When the (102) surface of LiNdBi (Pnma) is calculated with r2SCAN+rVV10 (remark: perhaps lowered by a distortion), the E<sub>surf</sub> is 0.82 J m⁻².
When Au<sub>2</sub>BaGeSe<sub>4</sub> (C222<sub>1</sub>, no. 20) is calculated with HSE06, the computed energy band gap is 1.30 eV.
We ran r2SCAN on CaNb2O6 (P21/c) and found that its crystal density is 4.78 g/cm^3, its energy above the convex hull of competing phases is -31 meV per atom and its cohesive energy is 6.68 eV/atom. Experiment gives CaNb2O6 (fersmite, Pbcn) a density of 4.79 g/cm³ (natural mineral, about 6 wt% rare-earth oxides and 2 wt% TiO2).
When Fe<sub>2</sub>Mg<sub>2</sub>O<sub>24</sub>P<sub>6</sub>TiZr (R3, no. 146) is calculated with r2SCAN+U, the crystal density is 3.25 g/cm^3 and the energy above the convex hull of competing phases is 12 meV per atom.
When the (010) surface of BiZrO3F (P-1) is calculated with r2SCAN+rVV10, the valence band maximum below the vacuum level is 6.99 eV.
When the (001) Pd<sub>7</sub>Ti<sub>3</sub> surface (C2/m, no. 12) is calculated with r2SCAN, the work function Φ is 4.21 eV.
When the (110) surface of OsZn15Sn16As24N8 (P1) is calculated with r2SCAN (remark: perhaps lowered by a distortion), the E<sub>surf</sub> is 0.65 J m⁻².
We ran r2SCAN on the (210) surface of ZrWSi (Pnma) and found that its work function Φ is 4.41 eV.